Calculated properties

[PBEsol] HgTi₂C in R3̄m: average DOS within approximately ±0.2 eV of the Fermi level = 0.472 states/eV per atom, Fermi-surface average of v_F = 3.450 10⁵ m/s
[PBEsol+D3(BJ)-ATM] Sc₃Au₂Zn₄ in C2/m: average DOS within approximately ±0.2 eV of the Fermi level = 0.592 states/eV per atom